bare monoclinic HfO2(-111), F atom (in C5HF6O2; bonded to C; F-C 1.33 Å; one of 2 alike) of reacted hexafluoroacetylacetone (enol) (split into C5HF6O2 (on Hf) and H (on O)), coverage 0.76 per nm²
functional: HSE06 ΔSCF on r2SCAN+rVV10 geometries
remark: not checked against measurements; other products may be lower
F 1s binding energy shift with respect to F bonded to C in Hhfac vapor, average of 3 like atoms: -0.49 eV